Calculated properties

Formula  Symmetry  Theory  Transverse sound velocity vt of the polycrystalline aggregate [km/s]  Debye characteristic temperature from elastic data [K]
Cd4Te3O  P-43m  PET-OMat-S (machine-learned potential)  1.379  148.5
ZnNb5  Cmmm, No. 65  GGA-PBEsol  2.499  326.4
Mg2CdZn2Te5  Imm2  GGA-PBEsol  1.778  188.5
Ca2Mg4Pd3Pt  Amm2  PET-OMat-S (machine-learned potential)  1.954  236.1
Ga2AgCuSe4  I-4, No. 82  r2SCAN meta-GGA  2.070  242.0
AuPt3Mg4Sb4  P-43m, No. 215  PET-OMAD-S (machine-learned potential)  1.985  240.0
Al3Zn3Cu3NiCo2  Cmm2, No. 35  SevenNet-0 (machine-learned potential)  2.044  295.9
HgSnMgPbTe4  P2/m, No. 10  GGA-PBEsol  1.542  166.8
HgZnSSe  Cc, No. 9  MACE-MPA-0 (machine-learned potential)  1.763  201.1
Zn4CdMgO6  Pmm2, No. 25  GGA-PBEsol  2.481  360.2
LiY3La2S8  P1, No. 1  GGA-PBEsol  2.920  352.3
InAlY2O6  Cm, No. 8  GGA-PBEsol  3.696  527.6